{"compound": "InRbS2", "space_group": "#166", "system": "cell parameters taken from RbRhS2", "method": "PET-OMat-S (machine-learned potential)", "bulk modulus B [GPa]": 99}
{"compound": "AgNiY", "space_group": "#51", "method": "HISS", "average DOS within approximately ±0.2 eV of the Fermi level [states/eV per atom]": 0.525}